Simulation summary

When an In atom (neighbours O at 2.13, 2.16, 2.19 and 2.20 Å; H at 1.83 Å; nearest metal Ga at 3.04 Å; 1.82 Å from the defect) at an O vacancy holding one H (charge -1; as H on metal; the missing O was bonded to 4 In; nearest metals In at 2.0 Å, In at 2.2 Å, In at 2.4 Å, In at 2.6 Å and Ga at 3.4 Å) in amorphous In-Ga mixed oxide with a molar In-to-Ga ratio of 2:1 is calculated with LAK on r2SCAN geometries (remark: such values missed their lab check, which had only other elements; a learned potential made the glass; it may ionize in a larger cell; metals trap two of the electrons, and in HSE06 such forms are almost never as stable as charge +1; includes a lasting rearrangement of the glass), the quadrupole coupling C_Q of ¹¹⁵In is -181 MHz and the field-gradient asymmetry η is 0.87.
We ran r2SCAN on Li on Ga's site next to interstitial Li in beta-Ga2O3 (space group C2/m) (charge -1, on the Ga site with 6 O at 1.94 to 2.08 Å) and found that its Bader charge of Ga (one atom 3.1 Å from the defect's centre) is 2.00 e, its Bader charge of Ga (mean over 2 atoms 3.7 Å from the defect's centre) is 1.90 e and its Bader charge of O (one atom 4.1 Å from the defect's centre) is -1.30 e.
We ran r2SCAN on an O atom (bonded to 1 In, 1 Ga and 1 Zn; 3.95 Å from the defect) at an O vacancy holding one H (charge -1; as H on metal; the missing O was bonded to 1 Ga and 2 Zn; nearest metals Zn at 1.6 Å, Ga at 1.6 Å, Zn at 2.6 Å, Zn at 2.7 Å and Zn at 3.4 Å) in amorphous mixed oxide of indium, gallium and zinc in the atomic proportions 2:1:1 (remark: not checked against measurements; a learned potential made the glass; it may ionize in a larger cell; metals trap two of the electrons, and in HSE06 such forms are almost never as stable as charge +1; without the cell's charged background, about 0.2 eV higher per unit of positive charge; with the core hole its sign may differ) and found that its initial-state O 1s binding-energy shift (relative to its element's mean in the defect-free film) is -0.14 eV and its initial-state O 1s binding-energy shift (relative to the same atom without the defect) is -0.02 eV.
When Mo(Al) in wurtzite AlN (charge +2, spin 1/2, about Cs symmetry, nucleus: Al with 4 N at 1.86 to 1.96 Å, 3.08 Å from the atom with the most spin, mean of 2 alike) is calculated with r2SCAN on HSE06 geometries, the quadrupole coupling eQVzz/h of ²⁷Al is 9.48 MHz and the net spin on the atom (in its Voronoi cell) is 0.008 electrons.
When the reaction HBr(g) → HBr(surface, split or whole) on (11-20) face of 4H-SiC, initially bare, after adsorbing 3.7 HBr per square nanometre (1.07 nm² cell) is calculated with HSE06//r2SCAN+rVV10 (remark: r2SCAN+rVV10 missed its lab check on metals), the mean reaction energy (from zero up to this coverage) is -3.29 eV and the mean reaction energy (from 0.9 per nm² up to this coverage) is -3.33 eV.
When decomposition of adsorbed Al(CH3)3 to adsorbed Al(CH3)2 and adsorbed CH3 on Ru(10-15) with 5.9 preadsorbed Al atoms per nm² (1.35 nm² cell) is calculated with harmonic transition-state theory on optB88-vdW//rev-vdW-DF2 (remark: the same calculation in rev-vdW-DF2 missed its lab check on clean surfaces' barriers; an adsorbed state may be short-lived; it may split as it lands; no saddle, as the path falls straight to the products; may be too fast, as any rise to the separated fragments isn't counted; further bonds break past the saddle), the log10 of the forward rate constant in s⁻¹ (200 °C) is 11.3, the log10 of the forward rate constant in s⁻¹ (300 °C) is 11.6 and the log10 of the forward rate constant in s⁻¹ (400 °C) is 11.8.
When nickel segregated at the Ru(0001)∥TiN(001) coincidence interface (one solute atom per 1.01 nm², matched at 16:11 surface cells, rotated by 4.3°, TiN strained by 3.1% and -0.2%) is calculated with r2SCAN (remark: not checked against measurements; an idealized interface, with no sites tried inside the TiN), the segregation energy from a substitutional site in bulk Ru (negative if bound) (most stable site) is -1.22 eV.
We ran HSE06 on H interstitial near the Ge(111) interface with GeO2 (5.8 Å into the amorphous GeO2 from interface 1, bonded to 1 O at charge +1, bonded to 1 O at charge -1) (remark: one site in one model; a metastable level; includes a wider rearrangement of the stack; the H stays a proton, with its electrons on the stack's own atoms; this method missed its lab check; includes rebonding) and found that its mass-weighted displacement ΔQ between the charge states (0/-1) is 17.6 amu^½ Å.
We ran transition-state theory on r2SCAN+rVV10 on an isolated Au adatom at the A-type step (square microfacet) of Ag(111) (remark: this method missed its lab check on barriers; only a scale, as the barrier is under 3 kT) and found that its rate per path of hopping on the terrace (100 °C) is 9.5e+10 s⁻¹, its rate per path of hopping on the terrace (250 °C) is 1.9e+11 s⁻¹ and its rate per path of hopping on the terrace (400 °C) is 2.9e+11 s⁻¹.
When an O atom (neighbours Ga at 1.81 Å (which has 4 O), Ga at 1.85 Å (4 O), Zn at 1.93 Å (4 O)) in amorphous Ga-Zn mixed oxide with a molar Ga-to-Zn ratio of 2:1 (defect-free, quenched sample 1, 1 eV broadening, energy scale calibrated to ZnO's measured peak) is calculated with LAK with a full core hole on r2SCAN geometries (remark: such values missed their lab check; a learned potential made the glass), the onset of the O K-edge absorption (where the cross-section reaches 0.25 Mb) is 533.14 eV, the centroid of the O K-edge absorption (over 528 to 548 eV) is 538.95 eV, the peak energy of the O K-edge absorption (1st of 3 peaks) is 536.6 eV, the peak energy of the O K-edge absorption (2nd of 3 peaks) is 541.9 eV and the peak energy of the O K-edge absorption (3rd of 3 peaks) is 546.0 eV.
We ran r2SCAN on Ge(Zn) in zincblende ZnSe (neutral) and found that its displacement of Ge from the lattice site is 0.00 Å.
We ran ωB97M-V/SMD//B3LYP-D4 with no outer waters on the aqueous conversion of [Zr(H3SiO4)(OH)2(H2O)3]⁺ (distorted octahedral, singlet, ligand bound by 1 O, protonated at O ×3) to [Zr(H3SiO4)(OH)2(H2O)5]⁺ (dodecahedral, singlet, ligand bound by 1 O, protonated at O ×3) (balanced by liquid water; ligand, in any protonation state: silicate) (remark: not checked against measurements) and found that its standard Gibbs energy change at 25 °C is 37.6 kJ/mol.
When the reaction CH2* → CH* + H* (decomposition of an adsorbed fragment; the group's H moves to a surface Ge atom that is bonded to its site) bridging neighbouring atoms of two dimers in one row (Si and Si) on otherwise clean pseudomorphic Si0.5Ge0.5(001)-2×1 on Si (−2.0% in-plane strain) (2.36 nm² cell) is calculated with rev-vdW-DF2//r2SCAN+rVV10 (remark: not checked against measurements; a state with two lone dangling bonds may have a lower, spin-polarized form; may include a dimer's change of tilt; one random arrangement of the alloy; other bonds change too; the path was followed in a higher electronic state), the reaction energy is 0.95 eV.
When an F atom (bonded to Ti of the surface; accepting an H bond from N; one of 2 alike) of reacted SF6 (split into F4S (with no bond to the surface) and 2 × F (on Ti)) on TiN(111), with a full layer of NH in the places of the next N (coverage 1.08 per nm²) is calculated with RPBE ΔSCF on r2SCAN+rVV10 geometries (remark: not checked against measurements; an idealized termination; other products may be lower), the core-level F 1s binding-energy shift (relative to F bonded to S in gaseous SF6, after adding the adsorbate-free surface's work function) is -8.34 eV.
We ran HSE06 on the (Al(Si) + C(i)) complex in c-Si (net spin 0 μB at charge +1 and 1 μB at charge 0, in a metastable form at charge +1) (remark: the same atoms are lower as another defect; one charge would lose its carrier to a band; from an extrapolated curve; such barriers missed their lab check, and real ones can be far lower) and found that its classical capture barrier from the configuration-coordinate curves (electron capture at charge +1) is 2.12 eV.
We ran RPBE + harmonic transition-state theory on rescaled rev-vdW-DF2 geometries and vibrations on outward diffusion of F at the Si-terminated tetragonal MoSi2(112) surface (the most weakly bound atom of an adsorbed layer of 4.8 F atoms/nm² (4 per cell), with the others left on the surface, from its most stable site up to 2.15 Å deep to that on the surface) (remark: not checked against measurements; a host atom moved far off its site; the highest saddle may be that of a move along the surface; the saddle leads to a state with a displaced host atom) and found that its log10 of the rate constant in s⁻¹ (200 °C) is 3.7, its log10 of the rate constant in s⁻¹ (300 °C) is 5.4 and its log10 of the rate constant in s⁻¹ (400 °C) is 6.6.